Task: estimate the r2SCAN+U result for Cs7Ni2F11 (Cmmm, no. 65).
Answer: largest atomic magnetic moment 1.74 μB, magnetization 0.00 T and FM stabilisation energy against the most favourable competing order -33 meV per magnetic atom

Q: What does r2SCAN+rVV10 give for Rb2V2O3S2 (C2/m, no. 12) (remark: the magnetic order is undecided)?
A: The largest atomic magnetic moment is 0.88 μB, the magnetization is 0.14 T, the abs((N_↑ − N_↓)/(N_↑ + N_↓)) at EF is 100 % and the FM stabilisation energy against the most favourable competing order is 2 meV per magnetic atom.